Simulation summary

Compound; Space group; Case; Theory; Remark; Result
In-substituted m-phase Hf₀.₅Zr₀.₅O₂ (P21/c) with an In cation fraction of 12.5% and a compensating O-vacancy fraction of 3.12%; -; σ = 0, single SQS configuration, Hf₁₄Zr₁₄In₄O₆₂; r2SCAN+rVV10; not checked against measurements; "short lattice constant of the pseudocubic cell 5.147 angstrom; intermediate axis length of the pseudocubic unit cell 5.185 angstrom; longest pseudocubic lattice parameter 5.308 angstrom"
B at the coincidence boundary between W (001) and TiN (001); -; area per solute 0.80 nm², supercell with 8:9 surface cells, rotation angle 45°, in-plane strains in TiN of -0.2% and -0.2%; r2SCAN; "not checked against measurements; an idealized interface, with no sites tried inside the TiN"; ΔE_FS of an interstitial solute, bulk W site to TiN fracture surface (negative if bound) -0.73 eV
a-In–Ga–Zn–O with cation ratio In:Ga:Zn = 4:1:1; -; "O atom (bonded to 2 In and 1 Ga; 2.55 Å from the defect) at interstitial H (charge -1; as H on metal; nearest metals In at 1.9 Å, Zn at 2.0 Å, In at 2.0 Å, Ga at 3.2 Å and In at 3.5 Å)"; HSE06 on r2SCAN geometries; "such values missed their lab check; a learned potential made the glass; usually not the lowest form at this charge"; ¹⁷O quadrupolar coupling constant C_Q 4.70 MHz
InGaZnO₄ in the amorphous state; -; "O atom (bonded to 1 In, 1 Ga and 2 Zn; to 1 In, 1 Ga and 1 Zn without the defect; 3.62 Å from the defect) at an O vacancy (charge 0; the missing O was bonded to 1 In, 1 Ga and 1 Zn; nearest metals In at 1.8 Å, Zn at 1.9 Å, Ga at 2.3 Å, In at 2.9 Å and In at 3.5 Å)"; r2SCAN; "such values missed their lab check; a learned potential made the glass"; "¹⁷O quadrupolar coupling constant C_Q -2.36 MHz; η (EFG) 0.44"
CCHC(C)CHO* + O* -> CCHC(C)CO* + OH* on Ru (101̄1); -; -; harmonic transition-state theory on RPBE//rev-vdW-DF2; -; "log10 of the forward rate coefficient in s⁻¹ per surface site at 200 °C, for unit coverages of the reactants -4.6; log10 of the forward rate coefficient in s⁻¹ per surface site at 300 °C, for unit coverages of the reactants -1.6; log10 of the forward rate coefficient in s⁻¹ per surface site at 400 °C, for unit coverages of the reactants 0.6; log₁₀(k_−1/s⁻¹), reverse step, per site with θ = 1 for each reacting adsorbate, T = 300 °C 3.0"
wurtzite GaN with Ti on 12.5% of the cation sites and compensating vacancies on 4.17% of the cation sites; -; stress-free, one quasi-random Ga40Ti6N48 cell, uniform polarization reversal through the layered hexagonal structure; r2SCAN; "the same calculation in r2SCAN+rVV10 missed its lab check; real films switch at far lower fields"; "theoretical intrinsic coercivity from the steepest slope of the polarization-reversal path, forward 31.2 MV/cm; intrinsic coercive field from the maximum slope of the switching path, backward 28.3 MV/cm"
a-In–Ga–Zn–O with cation ratio In:Ga:Zn = 2:1:1; -; "In atom (bonded to 6 O; 3.94 Å from the defect) at an O vacancy holding one H (charge +1; as H on metal; the missing O was bonded to 2 Ga and 1 Zn; nearest metals Ga at 1.9 Å, Zn at 1.9 Å, Ga at 2.4 Å, Ga at 2.4 Å and Ga at 3.4 Å)"; r2SCAN; "such values missed their lab check, which had only other elements; a learned potential made the glass"; "nuclear quadrupole interaction constant C_Q(¹¹⁵In) -179 MHz; η (EFG) 0.64"
Mo₂RuB₂; Pnnm; r²SCAN geometry, c < a < b setting; HSE06 + Boltzmann transport with a constant mean free path; not checked against measurements; "[ρ(B) − ρ(0)]/ρ(0) (orbital, B ⊥ J, mean of three axes, Bλ = 100 T nm) 3.4 %; [ρ(B) − ρ(0)]/ρ(0) (orbital, B ⊥ J, mean of three axes, Bλ = 1000 T nm) 64 %; relative resistivity change from orbital motion in a longitudinal magnetic field, averaged over three axes at Bℓ = 100 T nm 2.0 %; relative resistivity change from orbital motion in a longitudinal magnetic field, averaged over three axes at Bℓ = 1000 T nm 27 %"
product complex of the gas-phase reaction Ru(EtCp)(dmpd) + Si(NH2)4 → Ru(NHSi(NH2)3)(EtCp) + Hdmpd; -; "singlet; second reactant: a molecular model of an amino group; surface modeled: silicon nitride; Hdmpd: 2,4-dimethyl-1,3-pentadiene, dmpd: 2,4-dimethylpentadienyl"; PBE0-D3(BJ)//ωB97X-D3(BJ); not checked against measurements; H_rel (298 K, separated reactants as zero) 62.7 kJ/mol
bare TiN(100); -; "reaction BuNH2 → C4H10N* + H* (by C-H scission, with the H going to the surface's N; BuNH2 = butylamine), 1.16 nm² cell"; RPBE//r2SCAN+rVV10; not checked against measurements; reaction energy with the products still adsorbed, referenced to the separated reactants 1.50 eV
reaction CH₃NH₂(a) → CH₃NH(a) + H(a) on δ-Ni₂Si(100), Ni termination, b < a < c axis convention; -; -; optB88-vdW//rev-vdW-DF2; not checked against measurements; ΔE_r (each adsorbed species calculated separately) 0.23 eV
one Pt atom on free-standing monolayer h-BN with a four-atom hole (one B and its three neighbours); -; -; RPBE on r2SCAN+rVV10 geometries; the same calculation in r2SCAN+rVV10 missed its lab check; "E_ads at the most favorable site, referenced to the isolated atom, positive for binding 4.90 eV; energy relative to an adatom on the pristine sheet at its deepest site -3.87 eV"
the gas-phase dissociative ionization e⁻ + HOCO → CO + OH⁺ + 2 e⁻; -; parent molecule: hydroxyformyl radical; r2SCAN-D4//ωB97X-D3(BJ); not checked against measurements; thermochemical threshold E_th(0 K) 14.41 eV
(Zn, Hf)-codoped w-GaN with Zn on 16.7% and Hf on 16.7% of cation sites; -; σ = 0, single SQS configuration, Ga₃₂Zn₈Hf₈N₄₈; r2SCAN; the same calculation in r2SCAN+rVV10 missed its lab check; "ε∞ (E ⊥ c) 5.89; high-frequency dielectric constant parallel to the c axis 6.08"
cubic strontium titanate; -; Ge substituting for Ti; r2SCAN; -; "shortest Ge–O bond length, q = 0 1.91 angstrom; Δr(Ge) from the lattice site, q = 0 0.00 angstrom"
SiMe3(OMe) adsorbed on bare α-Al2O3(0001); -; coverage 0.73 per nm², reacted: split into SiC3H9O (on Al and O) and CH3 (on Al), 1 Si-C bond opened; rev-vdW-DF2//r2SCAN+rVV10; "not checked against measurements; other products may be lower"; reactive adsorption energy relative to the gas-phase molecule (negative = exothermic) -1.87 eV